Computed values

gas-phase ion-pair formation e⁻ + AlMeI → AlI⁺ + CH3⁻ + e⁻; r2SCAN-D4//ωB97X-D3(BJ) (remark: not checked against measurements); 0 K thermochemical threshold energy 10.28 eV
dissociative (e,2e) reaction of gas-phase CoOBr₂ leading to neutral CoOBr and the Br⁺ ion; ωB97M-V//ωB97X-D3(BJ) (remark: not checked against measurements; the double hybrid and the other functionals disagree); 0 K thermochemical threshold energy 12.73 eV
O-loss channel forming RhH⁻ in DEA to gaseous Rh(O)H; PBE0-D3(BJ)//ωB97X-D3(BJ) (remark: not checked against measurements); 0 K thermochemical threshold energy 2.81 eV
capture of a free electron by vapor-phase Ge(SH)₄ with dissociation to Ge(SH)₃⁻ + SH; r2SCAN-D4//ωB97X-D3(BJ) (remark: not checked against measurements); 0 K thermochemical threshold energy 0.21 eV
dissociative electron ionisation of an isolated AlH₂I molecule into AlHI⁺, atomic hydrogen and 2 outgoing electrons; ωB97M-V//ωB97X-D3(BJ) (remark: not checked against measurements); 0 K thermochemical threshold energy 10.58 eV
capture of a free electron by vapor-phase AlCl(PH₃) with dissociation to AlCl⁻ + PH₃; r2SCAN-D4//ωB97X-D3(BJ) (remark: not checked against measurements); 0 K thermochemical threshold energy -0.19 eV
gas-phase dissociative ionization e⁻ + Si(OMe)3(O2CH) → Si(OMe)2(O2CH) + OCH3⁺ (rearranged) + 2 e⁻; B2GP-PLYP-D3(BJ)//ωB97X-D3(BJ) (remark: not checked against measurements); 0 K thermochemical threshold energy 12.23 eV
gas-phase dissociative ionization e⁻ + MoCl3(PMe3)2 → MoCl2(PMe3)2 + Cl⁺ + 2 e⁻; ωB97M-V//ωB97X-D3(BJ) (remark: not checked against measurements; a ground state's spin is unsure); 0 K thermochemical threshold energy 16.58 eV
gas-phase dissociative electron attachment e⁻ + HfF4(NMe3) → HfF3(NMe3) + F⁻; r2SCAN-D4//ωB97X-D3(BJ) (remark: not checked against measurements); 0 K thermochemical threshold energy 3.72 eV
gas-phase dissociative electron attachment e⁻ + Si(NHtBu) → Si + NHtBu⁻; PBE0-D3(BJ)//ωB97X-D3(BJ) (remark: not checked against measurements); 0 K thermochemical threshold energy 3.53 eV
gas-phase dissociative ionization e⁻ + AlCl(NEtMe) → Al(NEtMe)⁺ + Cl + 2 e⁻; B2GP-PLYP-D3(BJ)//ωB97X-D3(BJ) (remark: not checked against measurements); 0 K thermochemical threshold energy 11.03 eV
dissociative electron capture by gaseous SiF₃(NH₃) to give SiF₂(NH₃) + F⁻; B2GP-PLYP-D3(BJ)//ωB97X-D3(BJ) (remark: not checked against measurements); 0 K thermochemical threshold energy 0.93 eV
gas-phase dissociative electron attachment e⁻ + TeMe → Te + CH3⁻; ωB97M-V//ωB97X-D3(BJ) (remark: not checked against measurements); 0 K thermochemical threshold energy 2.21 eV
dissociative electron capture by gaseous SnFCl₂ to give SnCl₂ + F⁻; r2SCAN-D4//ωB97X-D3(BJ) (remark: not checked against measurements); 0 K thermochemical threshold energy -0.23 eV
Cl-loss channel forming RuF₃⁻ in DEA to gaseous RuF₃Cl; CCSD(T)//ωB97X-D3(BJ) (remark: not checked against measurements; some of this molecule's thresholds have a large triples correction; a ground state's spin is unsure); 0 K thermochemical threshold energy -0.71 eV
dissociative (e,2e) reaction of gas-phase CHFCl₂ leading to neutral CHFCl and the Cl⁺ ion; CCSD(T)//ωB97X-D3(BJ); 0 K thermochemical threshold energy 16.31 eV
the gas-phase dissociative ionization e⁻ + MoCpH2 → MoH2⁺ (rearranged) + Cp + 2 e⁻; ωB97M-V//ωB97X-D3(BJ) (remark: not checked against measurements); 0 K thermochemical threshold energy 10.49 eV
gas-phase dissociative electron capture by [SnCl₂(py)] producing [SnCl₂]⁻ and neutral pyridine, py: pyridine; B2GP-PLYP-D3(BJ)//ωB97X-D3(BJ) (remark: not checked against measurements); 0 K thermochemical threshold energy -0.49 eV
the gas-phase dissociative ionization e⁻ + SnCp2 → SnCp + Cp⁺ + 2 e⁻; ωB97M-V//ωB97X-D3(BJ) (remark: not checked against measurements); 0 K thermochemical threshold energy 11.04 eV
electron-induced heterolytic cleavage HfH₂Cl → HfH₂⁺ + Cl⁻ in the gas phase; B2GP-PLYP-D3(BJ)//ωB97X-D3(BJ) (remark: not checked against measurements); 0 K thermochemical threshold energy 8.97 eV
dissociative electron capture by gaseous ZrCl(NH₂) to give Zr(NH₂) + Cl⁻; B2GP-PLYP-D3(BJ)//ωB97X-D3(BJ) (remark: not checked against measurements; a ground state's spin is unsure; spin-contaminated); 0 K thermochemical threshold energy 1.72 eV
gas-phase dissociative electron attachment e⁻ + Hf(NH2)3(NMe2) → Hf(NH2)3 + NMe2⁻; B2GP-PLYP-D3(BJ)//ωB97X-D3(BJ) (remark: not checked against measurements); 0 K thermochemical threshold energy 3.68 eV
the gas-phase dissociative ionization e⁻ + CuCl(PF3) → CuCl + PF3⁺ + 2 e⁻; PBE0-D3(BJ)//ωB97X-D3(BJ) (remark: not checked against measurements); 0 K thermochemical threshold energy 12.80 eV
gas-phase dissociative ionization e⁻ + SiF2(OSiMe3) → SiF2 + OSiMe3⁺ (rearranged) + 2 e⁻; r2SCAN-D4//ωB97X-D3(BJ) (remark: not checked against measurements); 0 K thermochemical threshold energy 9.99 eV